According to RPBE//rev-vdW-DF2, the decomposition of C2H4* to CH2CH* + H* over Al/Sc-terminated Al3Sc(111) in the presence of preadsorbed atomic nitrogen (13.8 atoms/nm²) (slab area 1.16 × 10⁻¹⁴ cm² per cell) (remark: not checked against measurements; the surface itself rearranges; the layer rearranges into a lower form than its reference; the layer rearranges into a higher form than its reference, and a lower one may exist; the layer has a lower arrangement that the search missed; the layer is metastable) has a reaction energy (each species adsorbed separately) of -0.26 eV.